Computed values

DFT-r2SCAN run on low-density amorphous InGaZnO4 (5.53 g/cm³), O atom (bonded to 1 In, 1 Ga and 2 Zn; 3.08 Å from the defect) at an O vacancy holding two H (charge +2; as one H on metal and a hydroxyl; the missing O was bonded to 2 In, 1 Ga and 1 Zn; nearest metals Ga at 1.7 Å, Zn at 2.0 Å, In at 2.6 Å, In at 2.9 Å and Ga at 3.1 Å) (remark: such values missed their lab check; a learned potential made the glass; the sign means little, as η is near 1) finished: C_Q (e²qQ/h) of ¹⁷O = 1.35 MHz, EFG tensor asymmetry = 0.98
HSE06 on r2SCAN geometries run on amorphous phase of In-Ga-Zn-O with 1:2:1 cation stoichiometry, O atom (bonded to 3 Ga; 3.76 Å from the defect) at interstitial H (charge -1; as a hydroxyl; nearest metals Zn at 2.4 Å, Ga at 2.5 Å, Zn at 2.6 Å, Ga at 2.7 Å and Zn at 2.7 Å) (remark: such values missed their lab check; a learned potential made the glass; it may ionize in a larger cell; metals trap two of the electrons, and in HSE06 such forms are almost never as stable as charge +1) finished: C_Q (e²qQ/h) of ¹⁷O = 4.90 MHz
LAK on r2SCAN geometries run on amorphous phase of In-Ga-Zn-O with 3:1:1 cation stoichiometry, O atom (bonded to 2 In and 1 Ga; 3.99 Å from the defect) at interstitial H (charge +1; as a hydroxyl; nearest metals In at 2.5 Å, Ga at 2.6 Å, In at 2.7 Å, In at 2.7 Å and In at 2.8 Å) (remark: such values missed their lab check; a learned potential made the glass) finished: C_Q (e²qQ/h) of ¹⁷O = 2.80 MHz
HSE06 on r2SCAN geometries run on amorphous phase of In-Ga-Zn-O with 2:1:1 cation stoichiometry, O atom (bonded to 3 In and 1 Zn; 2.94 Å from the defect) at interstitial H (charge +1; as a hydroxyl; nearest metals In at 2.6 Å, Ga at 2.6 Å, In at 2.7 Å, Ga at 2.8 Å and In at 2.8 Å) (remark: such values missed their lab check; a learned potential made the glass; the sign means little, as η is near 1) finished: C_Q (e²qQ/h) of ¹⁷O = 1.68 MHz
HSE06 on r2SCAN geometries run on amorphous phase of In-Ga-Zn-O with 4:2:3 cation stoichiometry, O atom (bonded to 3 In and 1 Zn at 2.02 to 2.33 Å), no defects, quench #1 (remark: such values missed their lab check; a learned potential made the glass) finished: C_Q (e²qQ/h) of ¹⁷O = -1.92 MHz
DFT-r2SCAN run on amorphous In-Ga-Zn oxide (In:Ga:Zn = 4:1:1), O atom (bonded to 2 In and 2 Ga; 3.40 Å from the defect) at interstitial H (charge +1; as a hydroxyl; nearest metals In at 2.7 Å, Ga at 2.7 Å, In at 2.7 Å, In at 2.8 Å and In at 2.9 Å) (remark: such values missed their lab check; a learned potential made the glass) finished: C_Q (e²qQ/h) of ¹⁷O = 2.84 MHz, EFG tensor asymmetry = 0.25
DFT-r2SCAN run on amorphous In-Ga-Zn oxide (In:Ga:Zn = 2:1:2), O atom (bonded to 3 In and 1 Zn; 3.64 Å from the defect) at an O vacancy (charge +2; the missing O was bonded to 3 In; nearest metals In at 2.2 Å, In at 2.9 Å, In at 3.0 Å, Zn at 3.1 Å and Ga at 3.6 Å) (remark: such values missed their lab check; a learned potential made the glass) finished: C_Q (e²qQ/h) of ¹⁷O = -4.07 MHz, EFG tensor asymmetry = 0.68
DFT-r2SCAN run on amorphous phase of In-Ga-Zn-O with 1:1:2 cation stoichiometry, O atom (bonded to 2 In and 3 Zn; to 2 In and 2 Zn without the defect; 3.08 Å from the defect) at an O vacancy holding one H (charge +1; as H on metal; the missing O was bonded to 1 In and 2 Zn; nearest metals Zn at 1.8 Å, In at 2.0 Å, Zn at 2.8 Å, Zn at 2.9 Å and Zn at 3.0 Å) (remark: such values missed their lab check; a learned potential made the glass) finished: C_Q (e²qQ/h) of ¹⁷O = 2.20 MHz, EFG tensor asymmetry = 0.56
DFT-r2SCAN run on amorphous phase of In-Ga-Zn-O with 1:3:6 cation stoichiometry, O atom (bonded to 3 Zn; 2.99 Å from the defect) at interstitial H (charge +1; as a hydroxyl; nearest metals Zn at 2.2 Å, Zn at 2.4 Å, Zn at 2.4 Å, Ga at 2.6 Å and Zn at 2.8 Å) (remark: such values missed their lab check; a learned potential made the glass; includes a lasting rearrangement of the glass; the sign means little, as η is near 1) finished: C_Q (e²qQ/h) of ¹⁷O = -2.88 MHz, EFG tensor asymmetry = 0.96
r2SCAN with semicore states run on amorphous phase of In-Ga-Zn-O with 1:3:2 cation stoichiometry, O atom (bonded to 1 Ga and 2 Zn at 1.83 to 1.96 Å), no defects, quench #2 (remark: such values missed their lab check; a learned potential made the glass) finished: C_Q (e²qQ/h) of ¹⁷O = 5.06 MHz
HSE06 on r2SCAN geometries run on amorphous phase of In-Ga-Zn-O with 2:2:1 cation stoichiometry, O atom (bonded to 2 In and 1 Zn at 1.89 to 2.17 Å), no defects, quench #6 (remark: such values missed their lab check; a learned potential made the glass) finished: C_Q (e²qQ/h) of ¹⁷O = 3.68 MHz
LAK on r2SCAN geometries run on amorphous phase of In-Ga-Zn-O with 3:1:2 cation stoichiometry, O atom (bonded to 4 In; 3.21 Å from the defect) at interstitial H (charge +1; as a hydroxyl; nearest metals Ga at 2.4 Å, In at 2.6 Å, In at 2.6 Å, Zn at 2.7 Å and In at 2.8 Å) (remark: such values missed their lab check; a learned potential made the glass) finished: C_Q (e²qQ/h) of ¹⁷O = 1.54 MHz
LAK on r2SCAN geometries run on a-In-Ga-O (cation ratio In:Ga = 2:1), O atom (bonded to 3 In and 1 Ga at 1.82 to 2.46 Å), no defects, quench #1 (remark: such values missed their lab check; a learned potential made the glass) finished: C_Q (e²qQ/h) of ¹⁷O = 2.73 MHz
LAK on r2SCAN geometries run on amorphous In-Ga oxide (In:Ga = 3:1), O atom (bonded to 4 In; 3.41 Å from the defect) at interstitial H (charge -1; as H on metal; nearest metals In at 1.9 Å, In at 2.0 Å, Ga at 3.0 Å, In at 3.1 Å and In at 3.4 Å) (remark: such values missed their lab check; a learned potential made the glass; usually not the lowest form at this charge; includes a lasting rearrangement of the glass) finished: C_Q (e²qQ/h) of ¹⁷O = 2.11 MHz
LAK on r2SCAN geometries run on amorphous phase of In-Ga-Zn-O with 10:1:1 cation stoichiometry, O atom (bonded to 2 In, 1 Ga and 1 Zn; 3.99 Å from the defect) at interstitial H (charge -1; as a hydroxyl; nearest metals In at 2.6 Å, In at 2.7 Å, In at 2.7 Å, In at 2.8 Å and In at 2.9 Å) (remark: such values missed their lab check; a learned potential made the glass; it may ionize in a larger cell; metals trap two of the electrons, and in HSE06 such forms are almost never as stable as charge +1) finished: C_Q (e²qQ/h) of ¹⁷O = 3.48 MHz
DFT-r2SCAN run on amorphous phase of In-Ga-Zn-O with 1:1:4 cation stoichiometry, O atom (bonded to 2 In and 2 Zn at 1.90 to 2.51 Å), no defects, quench #2 (remark: such values missed their lab check; a learned potential made the glass; the sign means little, as η is near 1) finished: C_Q (e²qQ/h) of ¹⁷O = -2.60 MHz, EFG tensor asymmetry = 0.91